First-principles data

beta-Si3N4 (P63/m), pair made of a vacancy on the nitrogen sublattice and antisite silicon on the nitrogen sublattice, on N bonded to 3 Si at 1.73 Å on average and N bonded to 3 Si at 1.74 Å on average, magnetization 0 μB per cell at charge 0 and 1 μB per cell at charge -1, not the lowest-energy form at charge -1 | DFT (r2SCAN) (remark: one charge is never the lowest (negative U); such energies were too low in their lab check) | Eem^vert (e⁻ capture, initial q = 0) 1.18 eV | optical ionization energy (vertical) for electron detrapping from charge -1 2.64 eV | vertical photoluminescence energy for hole capture at charge -1 2.35 eV | vertical valence-band-to-defect transition energy, initial charge 0 3.81 eV
wurtzite AlN (P63mc), interstitial C, net spin 0 μB at charge +4 and 1 μB at charge +3 | hybrid DFT (HSE06) (remark: one charge is never the lowest (negative U); the same atoms are lower as another defect; an unsure charge correction; such energies were too low in their lab check) | Eem^vert (e⁻ capture, initial q = +4) 3.13 eV | vertical valence-band-to-defect transition energy, initial charge +4 2.46 eV
Ge, substitutional platinum dopant, total magnetization (μB): 1 for q = -1, 0 for q = -2 | HISS (remark: the spin is unsure; such values missed their lab check) | Eem^vert (e⁻ capture, initial q = -1) 0.08 eV | optical ionization energy (vertical) for electron detrapping from charge -2 0.38 eV | vertical photoluminescence energy for hole capture at charge -2 0.69 eV | vertical valence-band-to-defect transition energy, initial charge -1 0.98 eV
monoclinic HfO2 (P21/c), ruthenium substitutional on hafnium, total magnetization (μB): 2 for q = +2, 3 for q = +1 | DFT (r2SCAN) (remark: a lower electronic state was found; such energies were too low in their lab check) | Eem^vert (e⁻ capture, initial q = +2) 3.25 eV
ordered Hf0.5Zr0.5O2 (Pc), vacancy on the zirconium sublattice, spin-polarized, total moment 1 μB at charge state -3 and 0 μB at charge state -4, not the lowest-energy structure but a metastable one at charge state -4 | DFT (r2SCAN) (remark: one charge is never the lowest (negative U); the host also self-traps holes; such energies were too low in their lab check) | vertical photoluminescence energy for hole capture at charge -4 0.26 eV | vertical valence-band-to-defect transition energy, initial charge -3 2.62 eV
Si, tin–vacancy pair, total magnetization (μB): 2 for q = 0, 1 for q = -1 | DD-r2SCAN (remark: it has rearranged away from the named sites; the spin is unsure; such values missed their lab check) | Eem^vert (e⁻ capture, initial q = 0) 0.42 eV | optical ionization energy (vertical) for electron detrapping from charge -1 0.51 eV | vertical photoluminescence energy for hole capture at charge -1 0.64 eV | vertical valence-band-to-defect transition energy, initial charge 0 0.73 eV
monoclinic Ga2O3, oxygen divacancy, on O bonded to 3 Ga at 1.87 Å on average and O bonded to 3 Ga at 1.87 Å on average, magnetization 1 μB per cell at charge +1 and 0 μB per cell at charge 0, not the lowest-energy form at charge +1 | DD-r2SCAN (remark: one charge is never the lowest (negative U); the host also self-traps holes; such values missed their lab check) | vertical photoluminescence energy for hole capture at charge 0 1.37 eV | vertical valence-band-to-defect transition energy, initial charge +1 4.22 eV
GaN, technetium substitutional on gallium, total magnetization (μB): 2 for q = +2, 1 for q = +1 | DFT (r2SCAN) (remark: such energies were too low in their lab check) | Eem^vert (e⁻ capture, initial q = +2) 0.71 eV | optical ionization energy (vertical) for electron detrapping from charge +1 1.66 eV | vertical photoluminescence energy for hole capture at charge +1 0.71 eV | vertical valence-band-to-defect transition energy, initial charge +2 1.66 eV